First-principles data

La3Rh2 (R-3), neutral Va_{Rh} defect, supercell of 30 atoms, under rhodium-rich conditions by DFT-PBEsol -> E_form 1.62 eV
In5Al2Sb7 (Imm2), neutral Va_{Sb} defect (site 2 of 4), pure-element reservoirs, 28-atom supercell by DFT (LDA) (remark: doubtful: it includes the strain energy of another functional's geometry) -> E_form 3.18 eV
TiMo2Ge6 (C222), neutral Va_{Mo} defect, pure-element reservoirs, 36-atom supercell by hybrid DFT (HSE06) (remark: doubtful: it includes the strain energy of another functional's geometry) -> E_form 2.17 eV
Ti6Cr2C3N5 (P1), neutral Va_{C} defect (site 1 of 3), pure-element reservoirs, 32-atom supercell by DFT (LDA) (remark: doubtful: it includes the strain energy of another functional's geometry) -> E_form 0.98 eV